First-principles data

r²SCAN shifted to the HSE06 gap gives Gd2 Li1 O6 Os1 (P2₁/c, #14) a refractive index (589 nm, 3° from c) of 2.28, a refractive index at 589 nm nearly parallel to a* of 2.34 and a refractive index nb at 589 nm of 2.42.
r²SCAN+rVV10 shifted to the HSE06 gap gives Cl3 H6 N3 O1 Ru1 (P2₁/c, #14) a refractive index (589 nm, 14° from c) of 1.81, a refractive index nb at 589 nm of 2.11 and an index of refraction at 16° to the a-axis for a wavelength of 589 nm of 2.12.
r²SCAN+rVV10 shifted to the HSE06 gap gives C₂₂H₁₄O₃ (P1̄, #2) a refractive index (589 nm, 12° from c) of 1.81, an index of refraction at 39° to the a-axis for a wavelength of 589 nm of 1.92 and an index of refraction at 23° to the b-axis for a wavelength of 589 nm of 2.04.
r²SCAN+rVV10 shifted to the HSE06 gap gives Mg2 Np1 Rb3 Se6 (C2/m, #12) a principal refractive index at 589 nm (axis nearly normal to the ab plane) of 2.50, an index of refraction at 4° to the a-axis for a wavelength of 589 nm of 2.83 and a refractive index nb at 589 nm of 3.17.
r²SCAN shifted to the HSE06 gap gives Cs2 O9 P2 U1 (Pmmn, #59) a refractive index for 589 nm light polarised parallel to the a-axis of 1.65, a refractive index nb at 589 nm of 1.64 and a refractive index n in the crystallographic c direction at λ = 589 nm of 1.70.
r²SCAN shifted to the HSE06 gap predicts that Fe1 I1 Na2 O6 (P2₁/c, #14) has a refractive index for 589 nm light polarised parallel to the a-axis of 2.18, a refractive index nb at 589 nm of 2.20 and an index of refraction at 589 nm for light polarized perpendicular to the ab-plane of 2.24.
r²SCAN+rVV10 shifted to the HSE06 gap predicts that LaPrO2Br2 (P4mm) has a RI at 589 nm (polarization ⊥ c) of 2.11 and a refractive index n in the crystallographic c direction at λ = 589 nm of 2.07.
r²SCAN+rVV10 shifted to the HSE06 gap gives K1 Sb1 Zn1 (P6̄m2, #187) a RI at 589 nm (polarization ⊥ c) of 3.73 and a refractive index n in the crystallographic c direction at λ = 589 nm of 2.35.
r²SCAN+U shifted to the HSE06 gap gives Mo2 O13 P3 (P2₁/c, #14) a refractive index n in the crystallographic c direction at λ = 589 nm of 1.94, a refractive index nb at 589 nm of 1.99 and a refractive index at 589 nm normal to the bc plane of 2.06.
r²SCAN+U shifted to the HSE06 gap gives Ge1 Mo1 O5 Sr1 (C2/c, #15) a refractive index n in the crystallographic c direction at λ = 589 nm of 0.69, a refractive index at 589 nm normal to the bc plane of 2.00 and a refractive index nb at 589 nm of 2.01.
r²SCAN+rVV10 shifted to the HSE06 gap gives Ge1 Se3 Sr1 (C2/m, #12) a refractive index (589 nm, 21° from c) of 2.66, a refractive index nb at 589 nm of 2.85 and an index of refraction at 23° to the a-axis for a wavelength of 589 nm of 3.03.
r²SCAN+rVV10 shifted to the HSE06 gap predicts that CsSnBrF2 (Cm) has an index of refraction at 50° to the a-axis for a wavelength of 589 nm of 1.76, a refractive index nb at 589 nm of 1.82 and a refractive index (589 nm, 30° from c) of 1.96.